DFT results

r²SCAN gives BaRhSn4 in Cmcm a volume of 26 Å³/atom.